Simulation summary

At the r²SCAN level, SrLa2Cu6 in P6/mmm shows a D(E) averaged from about 0.4 eV below to about 0.4 eV above EF of 0.584 states/eV per atom.
According to GGA-PBEsol, AgCu7Sr2As4 in Pm, #6 (dopant pair: middle) has a D(E) averaged from about 0.4 eV below to about 0.4 eV above EF of 0.249 states/eV per atom and a pairwise interaction energy ΔE_int (positive = repulsive) of -0.048 eV.